HSE06 on r2SCAN+rVV10 geometries run on Pca2₁ Hf₀.₅Zr₀.₅O₂ with an uncompensated oxygen-vacancy concentration of 1.56% of the O sublattice, on a (111) polar-phase template at +2% epitaxial strain, in its own energetically favored orientation, one Hf₁₆Zr₁₆O₆₃ quasirandom configuration (remark: not checked against measurements) finished: HOMO energy relative to the polar Pca2_1 film, anion-aligned = 0.00 eV, CBO with respect to the polar Pca21 film, aligned at the anions = 0.00 eV
HSE06 on r2SCAN+rVV10 geometries run on monoclinic P21/c Hf₀.₅Zr₀.₅O₂ with 12.5% cation-site Al doping and 3.12% of O sites vacant for charge compensation, on a (111) polar-phase template at 0% epitaxial strain, in its own energetically favored orientation, one Hf₁₄Zr₁₄Al₄O₆₂ quasirandom configuration (remark: not checked against measurements; the polar phase is strongly distorted; a more distorted form of the stress-free polar phase is lower; the monoclinic phase is strongly distorted) finished: HOMO energy relative to the polar Pca2_1 film, anion-aligned = 0.11 eV, CBO with respect to the polar Pca21 film, aligned at the anions = 0.36 eV
HSE06 on r2SCAN+rVV10 geometries run on polar orthorhombic HfO₂ (space group 29) with cation-site Gd at 6.25% and compensating O vacancies on 1.56% of the O sublattice, on a (111) polar-phase template at -3% epitaxial strain, in its own energetically favored orientation, one Hf₃₀Gd₂O₆₃ quasirandom configuration (remark: not checked against measurements; 4f levels left out) finished: HOMO energy relative to the polar Pca2_1 film, anion-aligned = 0.01 eV, CBO with respect to the polar Pca21 film, aligned at the anions = 0.68 eV
HSE06 on r2SCAN+rVV10 geometries run on antipolar orthorhombic (Pbca) HfO2 with Sc on 12.5% of the cation sites and compensating vacancies on 3.12% of the O sites, clamped to the polar phase's (111) plane at +2% biaxial strain, in its own lowest orientation, one quasi-random Hf28Sc4O62 cell (remark: not checked against measurements) finished: HOMO energy relative to the polar Pca2_1 film, anion-aligned = -0.10 eV, CBO with respect to the polar Pca21 film, aligned at the anions = 0.12 eV
HSE06 on r2SCAN+rVV10 geometries run on monoclinic P21/c ZrO₂ with 6.25% cation-site Er doping and 1.56% of O sites vacant for charge compensation, on a (001) polar-phase template at +2% epitaxial strain, in its own energetically favored orientation, one Zr₃₀Er₂O₆₃ quasirandom configuration (remark: not checked against measurements; 4f levels left out) finished: HOMO energy relative to the polar Pca2_1 film, anion-aligned = 0.07 eV, CBO with respect to the polar Pca21 film, aligned at the anions = 0.33 eV
HSE06 on r2SCAN+rVV10 geometries run on antipolar orthorhombic Pbca Hf₀.₅Zr₀.₅O₂, on a (101) polar-phase template at +2% epitaxial strain, in its own energetically favored orientation, one Hf₁₆Zr₁₆O₆₄ quasirandom configuration (remark: not checked against measurements) finished: HOMO energy relative to the polar Pca2_1 film, anion-aligned = -0.12 eV, CBO with respect to the polar Pca21 film, aligned at the anions = -0.24 eV
HSE06 on r2SCAN+rVV10 geometries run on antipolar orthorhombic (Pbca) HfO₂ doped with 6.25 cat.% Ca, charge-compensated by oxygen vacancies on 3.12% of the O sites, on a (111) polar-phase template at +2% epitaxial strain, in its own energetically favored orientation, one Hf₃₀Ca₂O₆₂ quasirandom configuration (remark: not checked against measurements) finished: HOMO energy relative to the polar Pca2_1 film, anion-aligned = -0.06 eV, CBO with respect to the polar Pca21 film, aligned at the anions = 0.02 eV
HSE06 on r2SCAN+rVV10 geometries run on polar orthorhombic (Pca21) ZrO2 with Nd on 6.25% of the cation sites and compensating vacancies on 1.56% of the O sites, clamped to the polar phase's (001) plane at -2% biaxial strain, in its own lowest orientation, one quasi-random Zr30Nd2O63 cell (remark: not checked against measurements; 4f levels left out) finished: HOMO energy relative to the polar Pca2_1 film, anion-aligned = -0.06 eV, CBO with respect to the polar Pca21 film, aligned at the anions = -0.05 eV
HSE06 on r2SCAN+rVV10 geometries run on polar orthorhombic (Pca21) HfO2 with Sc on 6.25% of the cation sites and compensating vacancies on 1.56% of the O sites, clamped to the polar phase's (111) plane at -3% biaxial strain, in its own lowest orientation, one quasi-random Hf30Sc2O63 cell (remark: not checked against measurements) finished: HOMO energy relative to the polar Pca2_1 film, anion-aligned = -0.01 eV, CBO with respect to the polar Pca21 film, aligned at the anions = 0.00 eV
HSE06 on r2SCAN+rVV10 geometries run on monoclinic (P21/c) HfO2 with Y on 6.25% of the cation sites and Ta on 6.25% of the cation sites, clamped to the polar phase's (001) plane at -2% biaxial strain, in its own lowest orientation, one quasi-random Hf28Y2Ta2O64 cell (remark: not checked against measurements) finished: HOMO energy relative to the polar Pca2_1 film, anion-aligned = -0.08 eV, CBO with respect to the polar Pca21 film, aligned at the anions = -0.13 eV